First-principles data

| formula | space group | system | method | G0W0 quasiparticle band gap including spin-orbit coupling (r2SCAN starting point) [eV] | conduction band edge spin splitting (r2SCAN+G0W0 with SOC) [eV] | energy of the lowest unoccupied d level above the conduction band minimum (G0W0 on r2SCAN, with SOC) [eV] |
|---|---|---|---|---|---|---|
| murdochite-type Ni6MnO8 | Fm-3m | start: r²SCAN | spin-polarised G₀W₀@r²SCAN (with PBEsol+U's spin-orbit coupling added) | 2.83 | 0.43 | 0.00 |